Calculated properties

Calculations on RbCuFe2Br8 (C2/m) with r2SCAN+U+rVV10 yield a Curie-Weiss temperature θCW of -62 K.